Simulation summary

r2SCAN+rVV10 predicts that F₃Nb₁₀S₁₆ (space group P3m1) has a bulk modulus B of 75 GPa.
r2SCAN+U predicts that AlMnO₁₆TaTi₅ (space group Cmm2) has a bulk modulus B of 234 GPa.
r²SCAN gives BaPtAl (space group P4/nmm) a bulk modulus B of 15 GPa.
r²SCAN predicts that Ba₂Na₂O₆ (space group P2₁/c) has a bulk modulus B of 63 GPa.
r2SCAN+rVV10 predicts that H₃Rb₃S₂Se (space group P2₁/m) has a bulk modulus B of 15 GPa.
r²SCAN predicts that B₄Hg₂Ti₃ (space group Immm) has a bulk modulus B of 125 GPa.
r²SCAN gives GaSbO4 (space group P21/c) a bulk modulus B of 205 GPa.
r2SCAN+U predicts that FeMgO₂ (space group P2₁/c) has a bulk modulus B of 168 GPa.